Calculated properties

According to DFT-r2SCAN, a tantalum-on-zirconium substitution (site 2 of 2) in ordered Hf0.25Zr0.75O2 [Pmm2] (site fraction 1/6) has a total spin moment per cell of 1 μ_B and a largest atomic spin magnetic moment of 0.371 μ_B.

According to DFT (LDA), the yttrium scandium aluminum nitride YSc2AlN4 [C2/m] has a volume per atom of 11.1 A^3/atom.

At the revTPSS level, a hydrogen-on-oxygen substitution (next to 2 Fe) in Ba2FeTaO6 (barium iron tantalate) [P4/mmm] (16.7% H doping) (remark: doubtful) shows a total spin moment per cell of 3.84 μ_B and a largest atomic spin magnetic moment of 3.410 μ_B.

At the DFT-PBEsol level, Pt6STe5 [Cm] shows a unit-cell parameter a of 6.748 Å, a b-axis length of 11.67 Å, a c-axis lattice parameter of 6.987 Å, a density ρ of 11.76 g/cm^3, a mean nearest-neighbour distance of 2.506 Å and a conventional unit-cell parameter β of 109.2 deg.